r2SCAN predicts that O-doped Σ11 (113)[1-10] symmetric tilt grain boundary in fcc Al (one solute per 0.93 nm² of boundary area) (remark: not checked against measurements) has a surface binding energy of the solute relative to an interstitial site in bulk Al, negative for binding, at the most stable site on either fracture surface of -0.56 eV.